DFT results

trigonal SnPt3S4Se4 [No. 156], at 2 GPa | rev-vdW-DF2 | electronic density of states near the Fermi level (within about 0.4 eV) 0.227 states/eV per atom
tetragonal GdMoO4 [No. 141] | PBEsol | electronic density of states near the Fermi level (within about 0.4 eV) 0.584 states/eV per atom | spin polarization near EF -67.28 % | largest on-site spin moment 6.695 μB
orthorhombic ordered Zr2ZnIn0.25Ga0.75 [No. 71], -3% biaxial strain in the (010) plane | PBEsol | electronic density of states near the Fermi level (within about 0.4 eV) 0.707 states/eV per atom | total energy per atom referenced to zero strain 14.14 meV per atom | average in-plane normal stress (+ tensile, − compressive) -4.197 GPa
monoclinic ordered Sn2ZnS1.5Se1.5 [No. 12] | SOGGA | electronic density of states near the Fermi level (within about 0.4 eV) 0.138 states/eV per atom